| formula | space group | system | method | result |
|---|---|---|---|---|
| monoclinic ordered Sn$_{0.25}$Si$_{0.75}$O$_{2}$ | C2 | +4.5% biaxial strain parallel to (001), zero out-of-plane strain | rigid-ion Morse (force field) | mean in-plane stress (negative in compression) 1.286 GPa |
| NbMoTe4 | Amm2 | +0.8% uniaxial strain along [100] | r2SCAN+rVV10 | volume per atom 26.5 Å3/atom |